We ran EAM (force field) on rhombohedral NiCuAl₂ in R3m (remark: doubtful: it relaxed to a cell whose proportions differ from the given one's by over 8%) and found that its polycrystalline shear modulus in the Voigt-Reuss-Hill approximation is 25.95 GPa, its isotropic Young's modulus in the Voigt–Reuss–Hill (VRH) scheme is 69.97 GPa, its stiffness matrix element C11 is 119.6 GPa, its stiffness matrix element C12 is 66.82 GPa, its stiffness matrix element C13 is 50.11 GPa and its stiffness matrix element C33 is 119.6 GPa.

When Fe2P-type CoNiP is calculated with OFR2, the DOS near EF (about ±0.2 eV) is 0.631 states/eV per atom.

When triclinic Al₂Ge₄O₁₁ in P-1 is calculated with HSE06+D3(BJ), the calculated electronic band gap is 4.32 eV.

We ran r2SCAN+D3(BJ) on rhombohedral Te₂P₂Se in R-3m and found that its wavenumber of the lowest-lying optical phonon at the Brillouin zone centre (negative if imaginary) is 60.60 cm⁻¹.

We ran PET-MAD-S 1.6 (machine-learned potential) on InAl4N5 in Imm2 (remark: without LO-TO splitting) and found that its ω_max(Γ) is 793 cm⁻¹.

When Ba2SbBr in P4/mmm (on the lattice of Sr2SbBr) is calculated with GGA-PBEsol, the DOS near EF (about ±0.2 eV) is 0.159 states/eV per atom and the average Fermi velocity is 3.900 10⁵ m/s.

When In6PAs4Sb in P3m1 is calculated with PET-MAD-S 1.6 (machine-learned potential), the heat of formation is -0.33 eV/atom.

We ran HSE06 on tetragonal Cs₂BaSrBi₂ in P-4m2 and found that its highest zone-center phonon frequency of the computed cell is 122.5 cm⁻¹ and its energy of mixing ΔE_mix (reference states: CsSrBi and CsBaBi, both in space group P4/nmm) is 6.729 meV per atom.

When SrAg2GaZn in Imm2 is calculated with r²SCAN, the volume is 21.9 Å3/atom.

We ran PET-MAD-S 1.6 (machine-learned potential) on triclinic Mg₂AsP₇ in P1 (+2% biaxial strain in the (001) plane) and found that its strain energy Es is 5.360 meV per atom and its mean biaxial stress (tension positive) is 2.083 GPa.

We ran r²SCAN on monoclinic GaAlBNAs₂ in Cm and found that its heat of formation is -0.23 eV/atom.

We ran HSE06 on trigonal BaMg₅P₄ in P-3m1 (+2.25% uniaxial strain along [1-100], other dimensions held) and found that its calculated electronic band gap is 1.50 eV.

We ran r²SCAN on tetragonal AlNiCu in P4mm and found that its wavenumber of the lowest-lying optical phonon at the Brillouin zone centre (negative if imaginary) is 128.6 cm⁻¹.

When m-hafnium oxide (+4.5% shear strain between [100] and [010]) is calculated with r²SCAN, the static dielectric constant is 18.2. Experimentally, unstrained HfO2 (monoclinic, P21/c) has a static permittivity of 17.

When trigonal Sn₃HgPb₂S₆ in P-31m is calculated with HSE06, the volume is 24.9 Å3/atom.

When Si3Ge3N8 in Cc is calculated with GGA-PBEsol, the highest zone-center phonon frequency of the computed cell is 979.5 cm⁻¹ and the energy of mixing ΔE_mix (reference states: Si₃N₄ and Ge₃N₄, both in space group P31c) is 0.537 meV per atom.

We ran OFR2 on rhombohedral KSbTe₂ in R3m and found that its calculated direct band gap is 1.316 eV.

When orthorhombic BN (boron nitride) in Fmm2 is calculated with r2SCAN+rVV10, the lattice constant a is 2.502 Å, the c-axis lattice parameter is 4.327 Å, the density ρ is 2.312 g cm⁻³, the mean nearest-neighbor separation is 1.443 Å and the average distance between N and its 3 nearest neighbours is 1.443 Å. When BN (phase not stated) is measured, the density is 2.25 g/cm³ (300 K).

We ran r2SCAN+rVV10 on tetragonal Ni₅PTe₂ in I4/mmm (on the lattice of Ni5AsTe2) (remark: without LO-TO splitting) and found that its ω_max(Γ) is 318 cm⁻¹.

When cubic ZrTa₃C₄ in Pm-3m is calculated with PET-OMAD-S (machine-learned potential), the heat of formation is -0.77 eV/atom.

When tetragonal Rh₂Cu in I4/mmm is calculated with PBEsol+DMFT, the largest local d moment surviving at long times in the paramagnet is 0.186 μB, the max. instantaneous d moment is 1.286 μB and the quasiparticle mass enhancement is 1.230.

When cubic SF₆ (sulfur hexafluoride) in Im-3m (at 8 GPa) is calculated with DD-PBE0, the calculated direct band gap is 14.20 eV.

When rhombohedral LaYGeSe in R3m is calculated with GGA-PBEsol (remark: doubtful), the electron-phonon resistivity at 300 K is 53.2 μΩ·cm.

We ran SCAN+rVV10 on trigonal LaAuZnAs₂ in P3m1 and found that its calculated electronic band gap is 0.00 eV.